Simulation summary

Calculations on Hf0.5Zr0.5O2:Ce (Pca2₁, Ce on 6.25% of cation sites) (in-plane lattice fixed to the polar phase's (111) plane at -1% biaxial strain, most stable orientation of this phase, one Hf15Zr15Ce2O64 special quasirandom structure) with r2SCAN+rVV10 yield a volume per cation of 33.63 Å³ and a σ_in-plane, mean (+ tensile, − compressive) of -3.7 GPa.